First-principles data

## rhombohedral Ba<sub>2</sub>Re<sub>6</sub>S<sub>11</sub>(01-12) in No. 167, terminated by a half layer of S, with BaS beneath, from the bulk band edges
r2SCAN results
electron affinity: 2.94 eV

## wurtzite GaN, interstitial indium diffusion, q=+3
r2SCAN results
remark: In r2SCAN a form with the displaced host atom further from the guest, or the host further rearranged, lies up to 0.3 eV below the lowest compact form; this method missed its lab check
migration barrier (within the (0 0 1) plane): 1.01 eV

## tetragonal ordered Mg<sub>0.5</sub>Hg<sub>0.5</sub>Se in No. 115, Hg<sub>i</sub> defect, growth conditions giving the lowest defect formation energy
r2SCAN+rVV10 with HSE06 band edges results
remark: further charges may be stable
formation energy with Fermi level at valence band top (charge +2): -0.64 eV
formation energy with Fermi level at valence band top (charge +1): 0.83 eV
formation energy with Fermi level at valence band top (charge 0): 2.31 eV

## monoclinic C<sub>4</sub>H<sub>8</sub>CuN<sub>4</sub>O<sub>8</sub>(100) in No. 15, H<sub>2</sub>O<sub>3</sub>-terminated, with N and O beneath, from the bulk band edges
r2SCAN+rVV10 results
electron affinity: 5.25 eV

## hexagonal La<sub>3</sub>AuSiS<sub>7</sub>(11-20) in No. 173, terminated by a half layer of Au<sub>2</sub>Si<sub>2</sub>S<sub>2</sub>, with S beneath, from the bulk band edges
r2SCAN results
ionization energy: 5.87 eV

## 4H-SiC, V<sub>C</sub>-Mg<sub>Si</sub> complex
HSE06 results
transition level above valence band (+1/0): 0.33 eV
transition level below conduction band (+1/0): 2.81 eV
transition level above valence band (0/-1): 2.25 eV
transition level below conduction band (0/-1): 0.89 eV
transition level above valence band (-1/-2): 2.86 eV
transition level below conduction band (-1/-2): 0.28 eV

## Er3CuSnS7 in P63, S vacancy, site 6c at 0.08 0.56 0.25, in the growth that favours it most
r2SCAN with HSE06 band edges results
remark: further charges may be stable
formation energy with Fermi level in mid gap: 1.19 eV

## Ti<sub>0.5</sub>V<sub>1.5</sub>GaC in No. 194, random solid solution
r2SCAN results
mixing energy: -0.5 meV/atom
interaction parameter: -0.005 eV per shared site
density: 6.22 g/cm³
volume above Vegard's law: -0.4 %

## tetragonal NaMgAs(001) in No. 129, Na-terminated, with As beneath, from the bulk band edges
HSE06 results
electron affinity: 1.49 eV

## CuAl<sub>0.1</sub>Sc<sub>0.9</sub>O<sub>2</sub> in No. 194, random solid solution
r2SCAN results
mixing energy: 15.1 meV/atom
interaction parameter: 0.669 eV per shared site
density: 4.64 g/cm³
volume above Vegard's law: 0.0 %

## triclinic BiNbO<sub>4</sub> in No. 2, Nb<sub>i</sub> defect
DD-RSH-CAM results
remark: further charges may be stable
transition level above valence band (+5/+4): 2.87 eV
transition level below conduction band (+5/+4): 1.58 eV
transition level above valence band (+4/+3): 3.23 eV
transition level below conduction band (+4/+3): 1.23 eV
transition level above valence band (+3/+1): 3.36 eV
transition level below conduction band (+3/+1): 1.09 eV

## monoclinic KBiO<sub>2</sub>(11-1) in No. 15, K-terminated, with O beneath
r2SCAN results
surface energy: 0.30 J/m²

## monoclinic MgSn<sub>5</sub>Te<sub>6</sub> in No. 12, V<sub>Sn</sub> defect, Wyckoff position 4h (0, 0.17, 0.5)
r2SCAN+rVV10 with HSE06 band edges results
remark: Its formation energy is below zero at every Fermi level, so either the crystal takes up this defect in bulk, or a competing phase that would limit it isn't listed
transition level above valence band (0/-1): 0.00 eV
transition level below conduction band (0/-1): 0.38 eV
transition level above valence band (-1/-2): 0.00 eV
transition level below conduction band (-1/-2): 0.38 eV

## orthorhombic BaTeF<sub>6</sub>(100) in No. 43, F-terminated, with F and Ba beneath
r2SCAN results
tensile surface stress averaged over directions: 0.4 N/m

## thortveitite-type Sc<sub>2</sub>Si<sub>2</sub>O<sub>7</sub>, V<sub>Si</sub> defect, growth conditions giving the lowest defect formation energy
r2SCAN with HSE06 band edges results
remark: further charges may be stable
formation energy with Fermi level at valence band top (charge +2): 2.67 eV
formation energy with Fermi level at valence band top (charge +1): 4.16 eV
formation energy with Fermi level at valence band top (charge 0): 6.56 eV
formation energy with Fermi level at valence band top (charge -1): 9.64 eV
formation energy with Fermi level at valence band top (charge -2): 12.61 eV
formation energy with Fermi level at valence band top (charge -3): 15.88 eV

## monoclinic K<sub>4</sub>Ti<sub>3</sub>S<sub>14</sub>(20-1) in No. 15, terminated by a half layer of K<sub>2</sub>S<sub>4</sub>, with S, Ti, S, S, S, K, S, Ti, S, K, S, S, S, Ti, S, K<sub>2</sub>S<sub>4</sub> and S beneath, from the bulk band edges
HSE06 results
electron affinity: 3.13 eV